DFT results

## PtHgCd2(210) (space group Fm-3m)
r2SCAN+rVV10 results
surface energy γ: 0.77 J/m^2

## Zn8FeGa3O9N3 (space group P1), (120) surface
r2SCAN results
surface energy γ: 1.24 J/m^2

## BaIrO2 (space group Cmcm), (110) surface
r2SCAN results
surface energy γ: 0.60 J/m^2

## Sc20O19(120) (space group I4/m)
r2SCAN+rVV10 results
surface energy γ: 1.31 J/m^2